Crystal & Case & Functional & Length of the new O-H bond in the product (shorter of two) [Å] & Length of the new O-H bond in the product (longer of two) [Å] \\
\hline
low-cristobalite SiO2(101) carrying 4.9 single silanol (≡Si–OH) sites per nm² & etch step (*O)Si(OH)3 + H2O(g) → *OH + Si(OH)4(g) (H2O breaking the last Si-O back bond, with a neighbouring group of the surface as the proton's relay; once the site has reacted with 2 H2O), lateral cell size: 1.63 nm² & r2SCAN+rVV10 & 0.96 & 0.98 \\